According to GAM, a neutral Ni antisite on the Sb site (4-fold site) in La$_2$IrNi$_4$Sb$_3$ [P$\bar{4}$m2, No. 115] (30-atom cell, from the pure elements) (remark: doubtful: it includes the strain energy of another functional's geometry) has an E$_f$ of 1.61 eV.

According to r²SCAN, a neutral vacancy on the Se sublattice (next to 3 Li, 2 Mn and 1 Sc) in Li$_2$ScMnSe$_4$ [P2/m, No. 10] (32-atom cell, from the pure elements) has an E$_f$ of 1.08 eV.

According to SCAN+rVV10, a neutral B antisite on the Ga site in GaB$_2$NAs$_2$ [P3m1, No. 156] (54-atom cell, from the pure elements) (remark: doubtful: it includes the strain energy of another functional's geometry) has an E$_f$ of 1.84 eV.

According to PET-MAD-S 1.6 (machine-learned potential), a neutral vacancy on the Ti sublattice (site 1 of 2) in ZrTi$_4$Se$_{10}$ [P$\bar{3}$m1, No. 164] (45-atom cell, from the pure elements) (remark: doubtful: it includes the strain energy of another functional's geometry) has an E$_f$ of 7.07 eV.

At the r²SCAN level, a neutral Rh-on-Sc antisite in Sc2Rh6B [Fm-3m] (36-atom cell, from the pure elements) (remark: doubtful) shows an E$_f$ of 3.77 eV.

At the r2SCAN+D3(BJ) level, a neutral vacancy on the Na sublattice (site 2 of 2) in Na$_3$InCl$_6$ [P$\bar{3}$1c, No. 163] (40-atom cell, from the pure elements) shows an E$_f$ of 5.59 eV.

According to HSE06, a neutral vacancy on the Y sublattice in Y$_2$Ir$_4$Ge$_3$Si [P$\bar{4}$m2, No. 115] (40-atom cell, from the pure elements) (remark: doubtful: it includes the strain energy of another functional's geometry) has an E$_f$ of 4.95 eV.

At the r2SCAN+D3(BJ) level, a neutral Ag interstitial in SrAg2Zn [R3m] (32-atom cell, from the pure elements) shows an E$_f$ of 0.10 eV.